First-principles data

Ba2LaSc4In3O2 [No. 139] by r²SCAN → volume 25.3 Å³/atom
LiGaTe2 [Pna21] by r²SCAN → bulk modulus 29 GPa